{"formula": "rhombohedral TaTiNbW₄Cr", "sg": "R3̄m", "case": "ordering with R3̄m symmetry, 0% of pairs unlike", "xc": "HSE06 hybrid DFT", "remark": "doubtful: it includes the strain energy of another functional's geometry", "E − E(R3m ordering) [meV atom⁻¹]": -1.157}
{"formula": "Hf2RuPt", "sg": "Pmmm", "xc": "OFR2", "density of states within about 0.4 eV of the Fermi energy [states/eV per atom]": 0.755}